Computed values

r²SCAN's bands fitted to HSE06's (with spin-orbit coupling) run on K2Mg2Si2O7 (space group P-31m, no. 162) finished: energy gap Eg of the band structure used, at the HSE06+SOC level = 7.08 eV
DFT-r2SCAN run on Sc5BiSb4 (space group C2/m, no. 12) finished: density ρ = 5.93 g/cm3, energy above the convex hull of competing phases = 4 meV atom⁻¹, cohesion energy = 4.32 eV per atom, density of states at the Fermi level = 0.15 per eV per atom
DFT-r2SCAN run on Mn3Ru (space group Fm-3m, no. 225) finished: shear modulus G = 50 GPa, Young's modulus of elasticity = 132 GPa
r²SCAN's bands fitted to HSE06's (with spin-orbit coupling) run on chalcopyrite ZnGeP2 finished: energy gap Eg of the band structure used, at the HSE06+SOC level = 1.92 eV
Boltzmann equation in r²SCAN run on BiSbO4 (space group P-1, no. 2) finished: ratio of coherence conductivity κc to total lattice thermal conductivity κL at 300 K (BTE with the r2SCAN functional) = 17.58 %, lattice thermal conductivity anisotropy ratio κ_max/κ_min at 300 K (BTE, r2SCAN) = 1.34, r2SCAN phonon thermal conductivity κph in the direction of poorest heat conduction at 300 K = 2.27 W/(m·K), mean relative phonon linewidth at 300 K (BTE, r2SCAN) = 2.73 %, κl,avg (300 K, phonon BTE, r2SCAN) = 2.70 W/(m·K)
DFT-r2SCAN run on LiZnInF6(11-20) (space group P321, no. 150) finished: E_surf = 0.62 J m⁻²
DFT (LDA) run on Sc2C (space group P-3m1) finished: heat of formation = -0.47 eV per atom
DFT-r2SCAN run on La2Ag5Al5 (space group Pmmm, no. 47) finished: bulk elastic modulus = 91 GPa